HgGeS (P3m1), -2.4% (0001) biaxial strain / r2SCAN+rVV10 / energy relative to the unstrained cell 6.940 meV/atom / mean in-plane stress, positive in tension -1.976 GPa
MgZrRuCu (P4mm) / PBEsol / bulk modulus 113 GPa
Mo4SnGeC2 (P-6m2) / PET-MAD-S 1.6 (machine-learned potential) / energy of formation -0.07 eV/atom
ZrNb3C4 (Cmmm) / HSE03 / density of states within about 0.2 eV of the Fermi level 0.296 states/eV per atom
Cu2GaAlO4 (P-3m1), at 8 GPa / r²SCAN / volume 10.0 Å³/atom
CaNiGeSi2 (I4mm) / PET-OMat-S (machine-learned potential) / shear modulus (Hill average) 39.78 GPa / Young's modulus (Hill average) 103.7 GPa / elastic constant C11 117.3 GPa / elastic constant C12 68.87 GPa / elastic constant C13 65.23 GPa / elastic constant C33 166.0 GPa
α-As2Te3 (C2/m), +2% equibiaxial strain in (001), other strain components zero / rVV10 / lowest optical phonon at the zone centre (negative if imaginary) 36.48 cm⁻¹
InHCl (I4/mmm) / evGW@r2SCAN / theoretical smallest direct gap 5.575 eV
Sr3InO (Pm-3m) / WC / density of states within about 0.2 eV of the Fermi level 0.964 states/eV per atom
zircon DyVO4 / HSE03 / net moment 0.83 μB/atom
Sr2Zn3HgAl4 (Amm2) / r²SCAN / mean distance from Hg to its 5 nearest neighbours 2.741 Å
half-Heusler TaIrGe, +2% (110) biaxial strain / HSE06 / theoretical smallest direct gap 2.160 eV